{"compound": "C", "space_group": "Fd-3m", "system": "O on C's site, charge -1, 1 unpaired electron, no free-carrier scattering, 1e20 defects/cm³", "method": "HSE06 (partly with r2SCAN force constants) + T-matrix and Boltzmann transport", "remark": "the same calculation in r2SCAN missed its lab check on dopants that give free carriers; leaves out scattering by the defect's spin or reorientation; rough, as its spin state depends on the k-points", "LTC at 300 K with a 20 nm boundary MFP [W/mK]": 63.3, "LTC at 300 K with a 100 nm boundary MFP [W/mK]": 167, "LTC at 300 K with a 1000 nm boundary MFP [W/mK]": 338}
{"compound": "c-[C(CH3)(O)CHCHCHCH]* → CH3C(O)CHCHCHCH* on Rh(111)", "method": "optB88-vdW//rev-vdW-DF2", "remark": "the same calculation in rev-vdW-DF2 missed its lab check", "E_a from the adsorbed reactant [eV]": 0.69}